crystal; space group; theory; ΔHf [eV/atom]; measured
NbCuGa; Cmcm; DFT (r2SCAN); -0.32; -
Sr2ScO3I; P4/nmm; r2SCAN+rVV10; -3.17; -
ScBeSi; P6₃/mmc; DFT (r2SCAN); -0.63; -
LaNiAcO₄; I4mm; r2SCAN+U; -3.02; -
Cs₃Co₂(ClO₄)Cl₆; Cmm2; DFT (r2SCAN); -1.25; -
U₂O₅; C2/m; r2SCAN+U; -3.40; -
Ba7Al10; R-3m; DFT (r2SCAN); -0.30; -
CaBrCl; P2/m; DFT (PBE); -2.25; -
NiAlS₂; Cmmm; DFT (r2SCAN); -0.84; -
UIrSi; Pnma; DFT (PBEsol); -0.69; -
Cd(OH)2; Imm2; r2SCAN+D4; -1.11; Cd(OH)2 (P-3m1): formation enthalpy = -134.06 kcal/mol (298 K)
CeCdV₂O₈; I4̄m2; DFT (r2SCAN); -2.67; -
Lu₆NiPdSn; Immm; DFT (r2SCAN); -0.53; -
V4SnC3; P63/mmc; DFT (PBE); -0.40; -
SrPbO2; Cm; r2SCAN+rVV10; -2.07; -
CsPb₃(B₃O₆)(SO₄)₂; P3m1; r2SCAN+rVV10; -1.90; -